formula  case  method  remark  interatomic Cl-Ga distance in the activated complex (bond made by the reaction) [Å]  interatomic Si-F distance in the activated complex (bond made by the reaction) [Å]  r(Si-Cl) at the TS, bond broken [Å]  lower bound on the magnitude of the transition-state imaginary frequency [1/cm]
GaN(0001), with three F for every four top Ga atoms  ligand transfer F* + SiHCl(CH3)2 → Cl* + SiHF(CH3)2, which hands Cl to a top Ga atom (originally bonded to 3 N and 3 F), 1.40 nm² cell  r2SCAN+rVV10  the polar slab has an unscreened field  2.71  2.17  2.26  128